Q: What does HSE give for a complex of an interstitial H atom and a Mn atom occupying a Ga lattice site in GaN (charge 0, spin 5/2, about C3v symmetry, nucleus: Ga with 4 N at 1.93 to 1.95 Å, 3.85 Å from the atom with the most spin, mean of 3 alike) (remark: the isotropic part lacks core polarization)?
A: The ⁶⁹Ga principal hyperfine coupling constant (smallest in magnitude) is -0.28 MHz, the ⁶⁹Ga principal hyperfine coupling constant (second largest in magnitude) is -1.08 MHz and the ⁶⁹Ga principal hyperfine coupling constant (largest in magnitude) is -1.20 MHz.

Task: estimate the HSE result for B on Ga's site next to Ga on As's site in zinc-blende GaAs (space group F-43m) (charge -1, spin 1/2, about Cs symmetry, nucleus: Ga with 3 As at 2.46 to 2.52 Å and 1 Ga at 2.52 Å, 2.52 Å from the atom with the most spin, mean of 2 alike) (remark: the isotropic part lacks core polarization).
Answer: ⁶⁹Ga principal hyperfine coupling constant (smallest in magnitude) 500 MHz, ⁶⁹Ga principal hyperfine coupling constant (second largest in magnitude) 506 MHz and ⁶⁹Ga principal hyperfine coupling constant (largest in magnitude) 630 MHz